First-principles data

1. F2O4V3 (P-1): r²SCAN+U other spins edge below the valence band top 2.25 eV, other spins edge above the conduction band bottom 1.30 eV
2. ZrPd4Pt3 (Immm): r2SCAN mean Bader charge (Zr) 1.93 e, mean Bader charge (Pd) -0.08 e, mean Bader charge (Pt) -0.54 e
3. CuNbNi14 (P4/mmm): r2SCAN nearest neighbours (Ni–Ni) 2.45 Å, nearest neighbours (Nb–Ni) 2.50 Å, nearest neighbours (Ni–Cu) 2.50 Å
4. V3GeN (Cmcm): r2SCAN (remark: metallic, and in good metals electrons carry most of the heat) bulk over shear modulus 2.49, longitudinal sound speed 6.90 km/s, transverse sound speed 3.53 km/s, mean sound speed 3.95 km/s, Debye temperature 518 K, minimum lattice thermal conductivity 1.5 W/(m K)